First-principles data

[ωB97X-D3(BJ)] transition structure for gas-phase silyl-group transfer between Rh(CH₂CHCH₂)₃ and SiH₂Cl₂ to form Rh(CH₂CHCH₂)₂(SiHCl₂) and CH₃CHCH₂, singlet path: d(Rh–C) of the breaking bond = 2.23 Å, Mayer bond order for the Rh-C bond being cleaved = 0.69, d(H–Si) of the breaking bond = 1.99 Å, Mayer bond order for the H-Si bond being cleaved = 0.26, length of the developing rhodium–silicon bond = 2.29 Å, Mayer bond order of the incipient Rh···Si bond = 0.78